Compound; Symmetry; Case; Functional; Remark; Result
SrCa3Zr4N8; C2/m; -; HSE03+SOC; -; volume 13 Å³/atom
R-niobia; -; Se_O (next to 3 Nb), 1 in 30; HSE06; doubtful: the result may have an error that comes from the set-up or the analysis; mean distance from the doped site to its 3 nearest neighbours 2.543 Å
Ca6GeO8; #225; Li_i^{0}, 30-atom cell; HSE06; -; largest shift of a host atom 0.678 Å
Ni2ZrLaGe2(11-20) surface; #164; 6.3 Å film; r²SCAN; -; work function 3.9 eV